Within HSE06+D3, iodine(I) bromide in Cmcm is found to have a frequency of the highest optical mode at Γ calculated with the HSE06 hybrid functional, neglecting LO–TO splitting of 191 cm⁻¹, a HSE06-calculated ratio of the strongest infrared line's strength to the summed strength of all lines of 56 %, a HSE06 integrated intensity of the strongest infrared band of 269 km/mol per formula unit, a total IR intensity per unit volume (HSE06) of 6.74 km/mol per Å³ and a HSE06 frequency of the most intense IR mode of 106 cm⁻¹.

Within HSE06, Hg2CdZnS4 in I-4 is found to have a calculated direct band gap of 1.45 eV.